CHC adsorbed on Al/Ru-terminated RuAl(110), in-plane cell area 1.01 nm² by RPBE//rev-vdW-DF2 (remark: not checked against measurements) -> ΔE_f per adsorbate at 1.0 nm^-2 vs. CH4(g) and H2(g), mean 3.00 eV, ΔE_f per adsorbate at 2.0 nm^-2 vs. CH4(g) and H2(g), mean 2.93 eV, ΔE_f per adsorbate at 3.0 nm^-2 vs. CH4(g) and H2(g), mean 2.96 eV, ΔE_f per adsorbate at 3.9 nm^-2 vs. CH4(g) and H2(g), mean 2.94 eV, ΔE_f per adsorbate at 4.9 nm^-2 vs. CH4(g) and H2(g), mean 3.13 eV, ΔE_f per adsorbate at 5.9 nm^-2 vs. CH4(g) and H2(g), mean 3.22 eV
adsorbate-free GaAs(110), reaction N (adatom) + As (top layer) → N (top layer) + As (adatom) (an adatom's exchange into the top layer), A = 1.35 nm² per surface cell by HSE06-D3(BJ)//r2SCAN+rVV10 (remark: not checked against measurements) -> E_a (relative to an intermediate) 1.47 eV, reverse barrier height E_b,rev 1.57 eV
NH2 adsorbed on GaN(0001), with NH2 on three in four of the top Ga atoms and NH3 on the rest, undissociated, 0.95 molecules/nm² by r2SCAN+rVV10 (remark: the slab has an unscreened polarization field) -> deformation energy of the substrate 0.05 eV, molecular deformation energy on adsorption 0.00 eV, interaction energy between the distorted adsorbate and distorted surface -0.32 eV, E_ads,nl (nonlocal dispersion part of the adsorption energy) -0.09 eV, adsorption-induced change in zero-point energy 0.08 eV, highest normal-mode wavenumber of the adsorbate in the harmonic approximation 3456 cm-1
the gas-phase dissociation ZrF3(NH2)⁺ → ZrF2(NH2) + F⁺ by ωB97M-V//ωB97X-D3(BJ) (remark: not checked against measurements) -> energy of dissociation at 0 K 14.30 eV
(0001)-oriented 4H-SiC whose topmost Si atoms each carry one OH, reaction OH* + BuSH → SBu* + H2O (BuSH = butanethiol), 0.98 nm² supercell, gas pressure 10 Pa by transition-state theory on optB88-vdW//r2SCAN+rVV10 (remark: r2SCAN+rVV10 missed its lab check on sticking probabilities; a higher saddle may lie on the way; on the hexagonally stacked one of this polytype's two terraces) -> log10(net TOF / s⁻¹) at 150 °C, without competing reactions -35.2, log10(net TOF / s⁻¹) at 250 °C, without competing reactions -28.9, log10(net TOF / s⁻¹) at 350 °C, without competing reactions -24.7, log10(net TOF / s⁻¹) at 450 °C, without competing reactions -21.6
aqueous cleavage of the Ge-Si bond of GeH-Si at a corner of a ten-atom cage cut from silicon and capped with H, as on a (111) face, with Si elsewhere (a cluster model of SiGe) by HF2⁻, 1 M etchant, +3 explicit H2O, direct reaction, no adduct formed by LC-ωPBE-D3(BJ)/SMD//B3LYP-D4 (remark: this method missed its lab check; ωB97M-V's barriers for Ge and SiGe are far above those from measured etch rates) -> activation free energy at 25 °C (largest rise from the reactants or any earlier minimum) 188.9 kJ mol⁻¹, lg(k/s⁻¹) per bond from Eyring theory at 25 °C and c(etchant) = 1 mol/L -20.3
the gas-phase dissociative electron attachment e⁻ + AlH2(OtBu) → AlH(OtBu) + H⁻ by r2SCAN-D4//ωB97X-D3(BJ) (remark: not checked against measurements) -> 0 K thermochemical threshold energy 2.71 eV
monoclinic hafnium oxide, ruthenium in an interstitial position (Ru(i)), charge -1, spin 1/2, about C1 symmetry, nucleus: Hf with 7 O at 2.06 to 2.32 Å and 1 Ru at 2.68 Å, 2.68 Å from the atom with the most spin by HSE06 hybrid DFT (remark: this charge is never the stable one) -> atomic spin population (Voronoi partitioning) 0.015 electrons, p-projected spin magnetization within the atom's PAW sphere 0.001 electrons, d contribution to the site's PAW-sphere spin magnetisation 0.008 electrons